Simulation summary

Sb3ZnZr5 (P6_3/mcm, no. 193) | r²SCAN | density-of-states ratio g(EF)/⟨g(E)⟩ (average taken on the fuller side): 0.60 | average electronic DOS on the fuller side of EF: 0.70 per eV per atom